According to hybrid DFT (HSE06), Sn at the In position (Sn_In) (next to 2 As and 2 P) in In3Ga3PAs5 [No. 6] (1/6 substitution) has a calculated widest gap near the Fermi level of 0.473 eV and a calculated gap between filled and empty levels of 0.000 eV.

According to DFT (PBEsol), a neutral Al monovacancy (V_Al) in Ca5Mg4Al [No. 123] (supercell of 40 atoms) has a density of states within about 0.4 eV of the Fermi level of 0.805 states/eV per atom.

According to hybrid DFT (HSE06), A15 W3Si has a bulk modulus of 306 GPa.

According to optB88-vdW, an isolated sheet of SnHfSe3 [No. 11] (2 layers thick) has a cleavage energy of 0.30 J/m2.

At the HISS+SOC level, the ordered Ba1.5Ca0.5Mg(110) surface [No. 123] (slab thickness = 9.0 Å) shows a calculated band gap of 0.00 eV.

According to evGW0@r²SCAN, an isolated sheet of PtS2Cl2 [No. 12] (2 layers thick) has a calculated smallest direct gap of 2.120 eV.

According to DFT (PBEsol), the Pd8Si2P(110) surface [No. 12] (slab thickness = 3.9 Å) has a surface energy of 1.71 J/m2.

At the PET-OMAD-S (machine-learned potential) level, Mg2Cd8S6TeSe3 [Pm] shows a transverse speed of sound in a polycrystal of 1.776 km/s and an elastic Debye temperature of 200.6 K.

According to HSE06+D3, Zr2TiSe6 [No. 12] has a volume of 24.7 Å³/atom.

At the DFT (r2SCAN) level, the PdAuSnBi(11-20) surface [No. 156] (slab thickness = 8.6 Å) shows a mean distance to the nearest neighbour of 2.740 Å, a distance between the film's outermost nuclei of 6.685 Å and a shortest distance between two atoms of 2.658 Å.

According to DFT (r2SCAN), Zr at the Ti position (Zr_Ti) in TiCo2Pt [No. 131] (1/8 substitution) (remark: doubtful) has a density of states within about 0.4 eV of the Fermi level of 0.529 states/eV per atom, a spin polarisation near the Fermi level of -80.83 %, a net spin moment of the cell of 14.29 μB and a largest spin moment on one atom of 1.354 μB.

According to N12-SX, the RbKS(010) surface [No. 62] (slab thickness = 9.9 Å) has an ionization potential of 3.44 eV.

At the DFT (r2SCAN) level, LaPd5P [No. 123] shows a lattice constant a of 4.086 Å and a lattice constant c of 7.189 Å.

At the DFT (PBEsol) level, the ordered InP0.25As0.75(010) surface [No. 8] (slab thickness = 6.4 Å) shows an ionization potential of 4.99 eV.

According to DFT (PBEsol), the (110) surface of Mn2CoAl [P4mm] (6.0 Å film) (remark: doubtful) has a surface energy of 2.55 J/m2.

At the DFT (r2SCAN) level, a neutral Nb monovacancy (V_Nb) (site 4 of 6) in Nb14WRh [No. 65] (supercell of 32 atoms) shows a density of states within about 0.4 eV of the Fermi level of 1.095 states/eV per atom.